| formula | symmetry | system | method | result | observed |
|---|---|---|---|---|---|
| Li₂MgO₂ | P-3m1, No. 164 | - | r2SCAN | mass per unit volume 2.77 g/cm^3; E_hull (compound itself excluded from the hull) 29 meV/atom; E_coh 4.46 eV atom⁻¹ | - |
| Ca₃B₂N₄ | R-3, No. 148 | - | r2SCAN | atomic volume 14.1 Å3/atom | - |
| BaAuSF | Cmme, No. 67 | - | G₀W₀@r2SCAN (with r2SCAN's spin-orbit coupling added) | calculated direct QP gap (G₀W₀+SOC) 2.65 eV; calculated G0W0+SOC direct–fundamental gap difference 0.02 eV | - |
| AcSb2O4I | Amm2 | - | r2SCAN+rVV10 | magnetic moment per atom 0.00 μ_B/atom | - |
| CaLa₂GeBr₄ | P-3m1, No. 164 | - | r2SCAN+rVV10 | mass per unit volume 4.46 g/cm^3; E_hull (compound itself excluded from the hull) 5 meV/atom; E_coh 4.52 eV atom⁻¹ | - |
| lithium zinc bromide | Pmn2₁, No. 31 | - | r2SCAN+rVV10 | max. k_t² 3.8 %; maximum longitudinal piezoelectric coefficient d_33 11.5 pC/N; maximum longitudinal piezoelectric stress coefficient 0.23 C/m²; highest e31,f of a substrate-clamped film 0.20 C/m²; highest longitudinal piezoelectric g constant 239.1 mV m/N; max. harvester FoM e31,f²/ε 0.9 GPa | - |
| Cs₂LiIrI₆ | Fm-3m, No. 225 | - | r2SCAN | atomic volume 38.3 Å3/atom | - |
| CuHgSeI | Pna21 | - | HSE06 | calculated E_g^dir 1.59 eV | - |
| K₂NiP₂ | Cmcm, No. 63 | gap: HSE06, wavelength: 589, thickness: 500 | r2SCAN+rVV10 | calculated Kane parameter E_p for the transition across the lowest direct bandgap 0.00 eV | - |
| Li₉Zn₂P₂F₇ | Pm, No. 6 | - | r2SCAN | volumetric heat capacity at 298 K in the harmonic approximation (r2SCAN) 3.25 MJ/(m³·K) | - |
| Zr₃InN | Pm-3m, No. 221 | - | r2SCAN | mass per unit volume 7.29 g/cm^3; E_hull (compound itself excluded from the hull) 98 meV/atom; E_coh 5.81 eV atom⁻¹; DOS at E_F 0.81 per eV per atom | - |
| MnPt₂Zn | I4/mmm, No. 139 | - | PBE | mass per unit volume 14.46 g/cm^3; E_hull (compound itself excluded from the hull) 6 meV/atom; E_coh 4.53 eV atom⁻¹; DOS at E_F 0.20 per eV per atom | - |
| Ag₂TaVO₆ | P2₁, No. 4 | - | a learned potential, harmonic, on a structure that the potential relaxed and DFT didn't | MLIP-predicted lowest ω_opt(Γ) (< 0 if imaginary) 38 cm^-1; highest zone-centre mode wavenumber from an ML force field neglecting LO/TO splitting 908 cm^-1; lowest vibrational wavenumber among modes that double the unit cell (machine-learned force field, negative when imaginary) 48 cm^-1; largest imaginary phonon frequency from a machine-learning potential (given as negative, 0 if none) 0 cm^-1; MLIP maximum phonon frequency 908 cm^-1; first moment of the normalised phonon DOS from a machine-learned potential 323 cm^-1 | - |
| Na₂SrGeO₄ | Cmc2₁, No. 36 | - | r2SCAN | magnetic moment per atom 0.00 μ_B/atom | - |
| CrB-type titanium monoboride | - | - | PBEsol, quasi-harmonic to first order | α_L (directional mean, 300 K, PBEsol) 5.8 ppm/°C; PBEsol mean coefficient of linear thermal expansion (CLTE) between 300 and 1000 K 7.4 ppm/°C; average Grüneisen parameter at 300 K (PBEsol) 1.29 | TiB (Pnma): linear thermal expansion coefficient 8.6 10⁻⁶/K |
| KNa₂Au₃H₉ | I4/mmm, No. 139 | - | HSE06 | calculated E_g^dir 1.23 eV | - |
| zirconium monoboride | Cmcm, No. 63 | - | r2SCAN | calculated band gap E_g 0.00 eV | ZrB (cubic, Fm-3m): band gap 0 eV (a metal, no gap) |
| K₄UO₅ | P4/n, No. 85 | temperature: 300 | Boltzmann equation in PET-OMat, on a structure that the potential relaxed and DFT didn't | mean LTC at 300 K (phonon Boltzmann equation, machine-learned force field) 2.28 W/mK; MLIP-BTE lattice thermal conductivity κ_L in the best-conducting direction at 300 K 2.43 W/mK; κ_L along the lowest-κ direction at 300 K (MLIP, BTE) 1.99 W/mK; lattice thermal conductivity anisotropy ratio κ_max/κ_min at 300 K (BTE, machine-learned potential) 1.22; direction-averaged LTC in the isotopically pure limit at 300 K (MLP-based phonon BTE) 2.28 W/mK; mean relative phonon linewidth at 300 K (BTE, machine-learning potential) 5.2 % | - |
| ZrNiAl | P-62m, No. 189 | - | r2SCAN, from the optical spectrum | intraband plasma frequency 2.85 eV | - |
| iron ditelluride | Pa-3, No. 205 | - | r2SCAN | elastic shear modulus 37 GPa; modulus of elasticity 83 GPa | - |
| AgHg2AsO4 | Pbam | - | r2SCAN | max(⟨m_e*⟩, ⟨m_h*⟩) 0.84 m_0 | - |
| LiBaP | P-6m2, No. 187 | - | r2SCAN | high-frequency dielectric constant 7.67; minimum optical vibrational frequency 113 cm^-1; wavenumber of the highest vibrational mode at the Brillouin zone center with TO–LO splitting 412 cm^-1; vibrational frequency of lithium moving in phase with its own copies 346 cm^-1 | - |
| Cs₂InAlF₆ | Fm-3m, No. 225 | - | r2SCAN+rVV10 | atomic volume 17.9 Å3/atom | - |
| RaNiO₂ | Cmcm, No. 63 | temperature: 300 | r2SCAN+rVV10 | r2SCAN Boltzmann-transport lattice thermal conductivity κ_l along the best-conducting direction at 300 K 14.11 W/mK; lowest directional κ_L at 300 K (r2SCAN+vdW) 3.71 W/mK; ratio of the largest to the smallest principal lattice thermal conductivity at 300 K in r2SCAN with van der Waals interactions 3.8; direction-averaged phonon thermal conductivity of the isotopically pure crystal at 300 K from the Boltzmann transport equation with r2SCAN 7.54 W/mK; average frequency-normalised phonon linewidth at 300 K (Boltzmann transport, r2SCAN) 1.4 %; mean free path above which phonons carry half of the heat at 300 K (Boltzmann transport, r²SCAN) 15.1 nm | - |
| Cs₂Na₃(CN₂)₂(N₃) | Fmmm, No. 69 | - | r2SCAN | formation enthalpy -0.40 eV atom⁻¹ | - |
| NaTa(BO₃)₂ | R-3c, No. 167 | - | r2SCAN | mass per unit volume 4.78 g/cm^3; E_hull (compound itself excluded from the hull) 27 meV/atom; E_coh 6.57 eV atom⁻¹ | - |
| LiSrAlH6 | F-43m | - | r2SCAN | max. k_t² 0.0 %; maximum longitudinal piezoelectric coefficient d_33 0.5 pC/N; maximum longitudinal piezoelectric stress coefficient 0.03 C/m²; highest e31,f of a substrate-clamped film 0.03 C/m²; highest longitudinal piezoelectric g constant 5.5 mV m/N; max. harvester FoM e31,f²/ε 0.0 GPa | - |
| CoRh₂H₈ | P4/mmm, No. 123 | - | r2SCAN | atomic volume 6.3 Å3/atom | - |
| Hg₂RhSeF₅ | Cm, No. 8 | - | HSE06 | calculated band gap E_g 2.30 eV | - |
| NaSnTeI | P4/nmm, No. 129 | - | r2SCAN+rVV10 | calculated band gap E_g 0.52 eV | - |
| Cs₂LuCuBr₆ | Fm-3m, No. 225 | - | r2SCAN | formation enthalpy -1.74 eV atom⁻¹ | - |
| PtHf₂Se₆ | P-3m1, No. 164 | temperature: 300 | Boltzmann equation in PET-MAD, on a structure that the potential relaxed and DFT didn't | mean LTC at 300 K (phonon Boltzmann equation, machine-learned force field) 10.24 W/mK; MLIP-BTE lattice thermal conductivity κ_L in the best-conducting direction at 300 K 15.13 W/mK; κ_L along the lowest-κ direction at 300 K (MLIP, BTE) 0.46 W/mK; lattice thermal conductivity anisotropy ratio κ_max/κ_min at 300 K (BTE, machine-learned potential) 32.79; direction-averaged LTC in the isotopically pure limit at 300 K (MLP-based phonon BTE) 10.53 W/mK; mean relative phonon linewidth at 300 K (BTE, machine-learning potential) 2.1 % | - |